DFT results

Calculations on a neutral Rb vacancy defect in elpasolite VNaRb2F6 (vs. pure elements, 30 atoms/cell) with PBEsol yield a ΔEf of 2.44 eV.

With BEEF-vdW, we obtain for substitutional Ba on the Rb site in RbICl [P-1] (on 1 of 10 sublattice sites) a net spin magnetic moment per cell of 1.003 μB and a maximum spin magnetic moment on a single atom of 0.320 μB.

With PBEsol, we obtain for Al2Ga2PSb3 [Cm] a lowest ω_opt(Γ) (< 0 if imaginary) of 45.11 cm-1.

With vdW-DF2, we obtain for NbTiGe [I4/mmm] (remark: doubtful: it includes the strain energy of another functional's geometry) an E_form of -0.30 eV per atom.

Calculations on Zn2Ag3CuSi2Te8 [C2] with PBEsol yield an average distance d_avg from Cu to the 4 nearest atoms of 2.550 Å and an average distance d_avg from Ag to the 4 nearest atoms of 2.705 Å.

Calculations on the (100) surface of Nb2MnSi2 [P4/mbm] (6.3 Å film) with PBEsol (remark: not the ground state) yield a net magnetic moment μ of 0.25 Bohr magnetons per atom.

With HSE06, we obtain for Al3Ag5 [P-4m2] a density of states within about 0.4 eV of the Fermi energy of 0.217 states/eV per atom.

Calculations on a neutral Bi vacancy defect (site 2 of 2) in Bi3AsSe2 [C2/c] (36 atoms/cell) with HSE06 (remark: doubtful: the cells may differ in a second way, such as a distortion that only some of them made, so their differences needn't come from the stated change) yield a density of states within about 0.4 eV of the Fermi energy of 0.321 states/eV per atom.

Calculations on V3AlO6 [Cm] with SevenNet-0 (machine-learned potential) yield an atomic volume of 10.6 Å^3/atom.

With r2SCAN+D3(BJ), we obtain for substitutional N on the O site in IrK4O4 [C2/m] (on 1 of 16 sublattice sites) a net spin magnetic moment per cell of 9 μB and a maximum spin magnetic moment on a single atom of 1.354 μB.

With PBEsol, we obtain for Ga2CoTi6 [P-62m] a density of states within about 0.4 eV of the Fermi energy of 1.183 states/eV per atom, a G_Hill of 65.45 GPa, an E_VRH of 169.0 GPa, a C11 of 228.6 GPa, a C12 of 105.7 GPa and a C13 of 85.60 GPa.

With PBEsol, we obtain for MgCdHf2Pt3 [Pm] (remark: doubtful: it relaxed to a cell whose proportions differ from the given one's by over 8%) an E_form of -0.78 eV per atom.

Calculations on PbSrK2Ge2O7 [P3] with PBEsol yield a largest normal-mode wavenumber at the simulation cell's Brillouin-zone center of 823.7 cm-1.

Calculations on the (110) face of Ni4Pt [I4/m] (t_film = 4.0 Å) with MACE-MPA-0 (machine-learned potential) yield a specific surface energy of 2.29 J/m².

With HSE06, we obtain for a neutral Ru vacancy defect in RuNbGe [P-6m2] (36 atoms/cell) a density of states within about 0.4 eV of the Fermi energy of 0.425 states/eV per atom.

With r2SCAN, we obtain for the (001) face of Zn2CuP2O8 [P-1] (t_film = 18.4 Å) a net magnetic moment μ of 0.08 Bohr magnetons per atom.

With r2SCAN, we obtain for Sr2AuIn7 [P4mm] a density of states within about 0.4 eV of the Fermi energy of 0.282 states/eV per atom.

Calculations on tungsten dinitride (WN2) [Fd-3m] with r2SCAN+D3(BJ)-ATM yield a computed largest spacing between adjacent energy levels near the Fermi level of 0.965 eV and a computed energy gap between occupied and unoccupied states of 0.965 eV.

Calculations on substitutional C on the N site in TiZr3N [R-3m] (on 1 of 7 sublattice sites) with HSE06 yield a density of states within about 0.4 eV of the Fermi energy of 0.759 states/eV per atom.

Calculations on the (001) face of AlTi2O5 [Cmcm] (t_film = 4.8 Å) with BLYP+U yield a density of states within about 0.2 eV of the Fermi energy of 0.573 states/eV per atom.

Calculations on a sheet of TiMoSe4 with r2SCAN+rVV10 yield a workfunction of 5.84 eV.

Calculations on the (110) face of Zn4La [Cmcm] (t_film = 5.3 Å) with HSE06 yield a computed band gap of 0.00 eV.

Calculations on substitutional vanadium on the Ti site (next to 8 Al and 4 Ti) in Al2InTi3 [P4/mmm] (on 1 of 12 sublattice sites) with r2SCAN+SOC yield a density of states within about 0.4 eV of the Fermi energy of 0.749 states/eV per atom.

With HISS+SOC, we obtain for the (100) face of SnIn2TeO8 [Cmmm] (t_film = 10.0 Å) (remark: doubtful: it includes the strain energy of another functional's geometry) a specific surface energy of 2.76 J/m².

Calculations on InAu2Zr3 [P4/mmm] with r2SCAN yield an atomic volume of 20.3 Å^3/atom.

Calculations on substitutional Mn on the Pt site in AlCuPt2 [P4/mmm] (on 1 of 16 sublattice sites) with PBEsol yield a density of states within about 0.4 eV of the Fermi energy of 0.276 states/eV per atom, a spin polarization near the Fermi level of -26.24 %, a net spin magnetic moment per cell of 3.916 μB and a maximum spin magnetic moment on a single atom of 3.477 μB.

Calculations on Au substituting for Zn in kesterite Cu2ZnGeS4 [I-4] (1 in 4) with r2SCAN yield a computed largest spacing between adjacent energy levels near the Fermi level of 0.850 eV and a computed energy gap between occupied and unoccupied states of 0.000 eV. In the lab, undoped Cu2ZnGeS4 (kesterite, I-4) shows a band gap of 1.85 eV (direct).

With r2SCAN, we obtain for Zn8Ag2AuCu3 [Pm] a density of states within about 0.4 eV of the Fermi energy of 0.233 states/eV per atom.

Calculations on Ni4Co2Fe [R3m] with MACE-MPA-0 (machine-learned potential) yield a K0 of 197 GPa.

With PBEsol, we obtain for substitutional Lu on the Sc site in In2ScYN4 [C2/m] (on 1 of 4 sublattice sites) a substitutional energy of 0.08 eV.

With r2SCAN, we obtain for neutral antisite Cr on the Sc sublattice in CrIrSc2O8 [Cmmm] (24 atoms/cell) (remark: doubtful) a mean outward relaxation of the nearest neighbours around the defect of -0.123 Å and a maximum displacement of a host atom from its unrelaxed position of 0.159 Å.

Calculations on a neutral Ni vacancy (site 1 of 4) in ScNi8Au3 [R3m] (36-atom cell, from the pure elements) with PET-OMat-S (machine-learned potential) yield a ΔEf of 0.70 eV.